Simulation summary

At the PBEsol on r²SCAN+rVV10 geometries level, a wurtzite Al<sub>0.67</sub>Sc<sub>0.33</sub>N(0001) thin-film capacitor with its top and bottom Al(111) electrodes shorted together (8 cation planes thick, ordered alloy with zigzag chains of the rarer cation, fcc Al strained to fit the film, abrupt single-domain model, with 1/3 H added for each outermost cation at its top interface, polarized toward the top interface) (remark: not checked against measurements; an electrode reconstructed; an electrode reconstructed in the reference capacitor) shows a shift of the top interface's electron barrier from the stoichiometric interface's of -0.22 eV.
At the rev-vdW-DF2 level, Ta(NH)F<sub>3</sub> on N-terminated ε-TaN(10-11) (remark: this method missed its lab check) shows a formation energy (against Ta(s), HF(g), NH3(g) and H2(g)) of -7.34 eV.
According to B3LYP-D4/C-PCM, the first intermediate in the aqueous cleavage of the Si-N bond of Si(NH2)2(OH)-NHSiH3 (a cluster model of silicon nitride) by HF with H3PO4 (3 further explicit waters, etchant at 1 mol/L, its parts already together, associative path; at this point: adduct) has a Si-N distance (bond to the leaving group) of 1.713 Å, a Si-F distance (new bond) of 1.703 Å and an angle between the new bond and the bond to the leaving group of 92 degrees.
At the rev-vdW-DF2//r²SCAN+rVV10 level, the reaction [C6H6N]* + Ru(C6H6)(chd) → [C6H6N]Ru(C6H6)* + chd (Ru(C6H6)(chd) = (benzene)(1,3-cyclohexadiene)ruthenium) at a full inhibitor layer of aniline (bound by aniline → C6H6N* + ½ H2; 4.5 per nm²) on bare TiN(100) (1.78 nm² cell) (remark: not checked against measurements; from a constrained structure, not a true saddle) shows a transition-state energy (relative to the separated reactants) of 5.11 eV and an activation barrier (from the adsorbed state) of 5.61 eV.
According to rev-vdW-DF2, the dissociation of Rh(acac)2* into Rh(CH<sub>3</sub>C(O)CHC(CH<sub>2</sub>)O)(acac)* and H* on the Rh(211) surface (acac: acetylacetonate) has a C-H distance in the transition state (breaking bond) of 1.45 Å, a magnitude of the transition state's imaginary frequency (rigid slab) of 782 cm-1, a net Bader charge on the adsorbate in the transition state of -0.41 e and a zero-point correction to the forward barrier of -0.10 eV.
At the r²SCAN+rVV10 level, the band of the O-H stretch of OH bonded to Al (one mode per cell) at the reacting site before the step O-H* + SiMe3(NMe2) → O-SiMe3* + HNMe2 on a-Al<sub>2</sub>O<sub>3</sub> (7.2 OH/nm²) (1.1 nm² surface cell) (remark: such values missed their lab check in r2SCAN+rVV10; one small patch, and a learned potential made the glass) shows a harmonic wavenumber of 3892 cm-1, an anharmonic wavenumber (Morse estimate) of 3707 cm-1 and a harmonic wavenumber with D in place of H of 2835 cm-1.
At the transition-state theory on r²SCAN+rVV10 level, the reaction [C2H3O2]* + RuCp2 → C5H5* + [C2H3O2]Ru(C5H5)* (RuCp2 = bis(cyclopentadienyl)ruthenium) at a full inhibitor layer of acetic acid (bound by AcOH → C2H3O2* + ½ H2; 7.6 per nm²) on bare (0001) face of ruthenium (1.57 nm² surface unit cell, gas-phase pressure of 10 Pa) (remark: not checked against measurements; from a constrained structure, not a true saddle; the final products' energy is unknown; with estimated vibrations) shows a log10 of the net rate per site in s⁻¹, ignoring competing reactions (150 °C) of -67.0, a log10 of the net rate per site in s⁻¹, ignoring competing reactions (250 °C) of -54.2 and a log10 of the net rate per site in s⁻¹, ignoring competing reactions (350 °C) of -45.6.
According to r2SCAN, rhombohedral Li<sub>2</sub>Si in R-3m (after r2SCAN structural relaxation) has a product ρλ of resistivity and mean free path (constant mean free path, along a) of 17.5 ×10⁻¹⁶ Ω m², a product ρλ of resistivity and mean free path (constant mean free path, along c) of 65.4 ×10⁻¹⁶ Ω m² and a product ρλ of resistivity and mean free path (constant mean free path, from the conductivity's mean over directions) of 23.1 ×10⁻¹⁶ Ω m².
At the ωB97M-V//ωB97X-D3(BJ) level, the reactant complex (RC) for the ligand-exchange reaction Al(CH<sub>3</sub>)<sub>2</sub>Cl + AlI<sub>3</sub> → Al(CH<sub>3</sub>)ClI + Al(CH<sub>3</sub>)I<sub>2</sub> in the gas phase (total electron spin 0) (remark: not checked against measurements) shows an enthalpy at 298 K relative to the separated reactants of -118.9 kJ/mol.
At the optB88-vdW//rev-vdW-DF2 level, the elementary step HfCl<sub>2</sub>* → HfCl* + Cl* at the Hf/N-terminated (100) surface of HfN (remark: the same calculation in rev-vdW-DF2 missed its lab check) shows an activation barrier from the adsorbed reactant of 1.24 eV.
According to LAK + defect scattering theory, fluorine displaced off-center from the cobalt lattice site in cubic cobalt disilicide in Fm-3m (remark: not checked against measurements) has a residual resistivity in the dilute limit of 22.2 μΩ cm per at.%.
According to r²SCAN on r²SCAN+rVV10 geometries, a C atom (bonded to 3 H and Si; one of 2 alike) of intact adsorbed SiMe2(NMe2)2 on adsorbate-free Co (0001) facet (at a coverage of 1.19/nm²) (remark: the hole is probably overscreened in this small cell) has a Bader charge of C (with the core hole, counting its charge) of -1.45 e and an adsorbate's gain of Bader electrons with the core hole (which overstates the charge transfer) of 0.46.
At the r²SCAN+rVV10 level, GaN with 41.7% cation-site Lu doping in the layered-hexagonal (h-BN-type) phase, layers held planar (stress-free, Ga<sub>28</sub>Lu<sub>20</sub>N<sub>48</sub> SQS supercell, one configuration) shows a mean Bader charge of Ga of 1.63 e, a mean Bader charge of Lu of 1.96 e and a mean Bader charge of N of -1.76 e.
At the CCSD(T)//ωB97X-D3(BJ) level, the gas-phase dissociative ionization e⁻ + AlMe(OSiMe3) → AlMe + OSiMe3⁺ (rearranged) + 2 e⁻ (remark: not checked against measurements) shows a thermochemical threshold energy at 0 K of 10.27 eV.
At the r²SCAN with semicore states level, an O atom (bonded to 1 In, 1 Ga and 2 Zn at 1.88 to 2.17 Å) in reduced-density amorphous InGaZnO<sub>4</sub> (ρ = 5.53 g cm⁻³) (quenched sample no. 6, free of defects) (remark: such values missed their lab check; a learned potential made the glass) shows a quadrupole coupling C_Q of ¹⁷O of 1.43 MHz.
At the harmonic transition-state theory on optB88-vdW//rev-vdW-DF2 level, the reaction Al(C2H5)3* → Al(C2H5)2* + C2H5* on Al/Ni-terminated NiAl(110) precovered with 5.3 C2H5 per nm² (supercell area of 0.94 nm²) (remark: the same calculation in rev-vdW-DF2 missed its lab check on clean surfaces' barriers; counts from the reactant's rearranged layer; the top may be too high, as its layer is in a higher form than the reactant's; may be too fast, as any rise to the separated fragments isn't counted) shows a log10 of the reaction probability per collision from the gas (300 °C, if the layer doesn't block it) of -18.8.
According to PBEsol, the 8-formula-unit BaTiO<sub>3</sub> perovskite supercell with 6 Hf substituted for Ti (one stress-free SQS supercell, P4mm symmetry, a<sub>pc</sub> ≤ b<sub>pc</sub> ≤ c<sub>pc</sub>) (remark: not checked against measurements; its symmetry isn't settled; includes local shifts around the defects) has a mean polar displacement of Ti along a of 0.000 Å, a mean polar displacement of Ti along b of 0.000 Å and a mean polar displacement of Ti along c of 0.166 Å.
According to ωB97M-V//ωB97X-D3(BJ), SbHCl⁻(g) → SbH(g) + Cl⁻(g) (remark: not checked against measurements) has a dissociation energy at 0 K of 1.22 eV.
According to ωB97M-V//ωB97X-D3(BJ), the gas-phase ion-pair formation e⁻ + GeHEt3 → GeHEt2⁻ + C2H5⁺ + e⁻ (remark: not checked against measurements) has a thermochemical threshold energy at 0 K of 9.86 eV.
At the PBEsol level, hexagonal Zr<sub>6</sub>CoAs<sub>2</sub> in P-62m (after r2SCAN structural relaxation) shows a product ρλ of resistivity and mean free path (constant mean free path, along a) of 29.4 ×10⁻¹⁶ Ω m², a product ρλ of resistivity and mean free path (constant mean free path, along c) of 7.45 ×10⁻¹⁶ Ω m² and a product ρλ of resistivity and mean free path (constant mean free path, from the conductivity's mean over directions) of 14.8 ×10⁻¹⁶ Ω m².
According to PBE0-D3(BJ)/SMD//B3LYP-D4 with no outer waters and a literature proton hydration energy, the aqueous half-reaction [CeF3(H2O)5]⁺ + e⁻ ⇌ [CeF3(H2O)3] + 2 H2O (remark: the same calculation in ωB97M-V/SMD missed its lab check; the method's mean absolute error on like measurements is 0.38 V) has a standard reduction potential vs SHE of 1.11 V.
According to PBE0-D3(BJ), the gas-phase reaction MoCl4(NCMe)2 → MoCl4(NCMe) + MeCN (NCMe: acetonitrile) has a Mo-N distance to the leaving ligand in the reactant of 2.105 Å, a total Wiberg-Mayer bond order to the leaving ligand of 0.46, a relaxed force constant of the bond that breaks of 145 N/m, a Bader charge on the leaving ligand in the reactant of 0.07 e and an electronic dissociation energy to unrelaxed fragments of 153 kJ/mol.
At the LAK level, orthorhombic TaNi<sub>2</sub>TeSe in Pnma (structure optimized with r2SCAN, axes chosen so that c > a > b) (remark: without dispersion, so weakly bound layers or chains may lie too far apart) shows a ballistic conductance per area (across the (001) plane) of 0.0459 ×10¹⁵ S/m², a ballistic conductance per area (across the (100) plane) of 0.464 ×10¹⁵ S/m², a ballistic conductance per area (across the (010) plane) of 0.405 ×10¹⁵ S/m², a ballistic conductance per area (across the (110) plane) of 0.416 ×10¹⁵ S/m², a ballistic conductance per area (across the (101) plane) of 0.434 ×10¹⁵ S/m² and a ballistic conductance per area (across the (011) plane) of 0.398 ×10¹⁵ S/m².
At the HSE06 level, interstitial oxygen in amorphous indium gallium oxide (In:Ga = 1:2) (peroxide configuration when the defect charge is 0, one O coordinated to Ga at 1.90 and 2.05 Å, the other to Ga at 1.97 and 2.01 Å, Fermi energy at the conduction band edge, relative to ½O<sub>2</sub>) (remark: a learned potential made the glass; not checked against measurements, and a related check on crystals missed; a single hole may be bound too weakly; one site in one model) shows a formation energy (charge -1) of 0.43 eV.